formula; system; method; remark; infrared band strength per cell for out-of-plane polarisation [km/mol]
amorphous SiO2 surface with 4.1 OH groups per nm²; "band of the symmetric Si-O stretch of OH bonded to Si (mixed with the motion of the slab's own bonds; one mode per cell) at the reacting site after the step O-H* + SiMe3Cl → O-SiMe3* + HCl, lateral cell size 1.5 nm²"; rev-vdW-DF2; "not checked against measurements; one small patch, and a learned potential made the glass; the product may have lower forms"; 90
H-terminated Si(100)-(2×1) (one H per dimer atom); band of the antisymmetric C-H stretch of CH3 bonded to C (2 modes per cell) at the reacting site after the step Si-H* + Hf(NEtMe)4 → Si-NEtMe* + HfH(NEtMe)3, lateral cell size 1.2 nm²; rev-vdW-DF2; "not checked against measurements; the product may have lower forms"; 8.8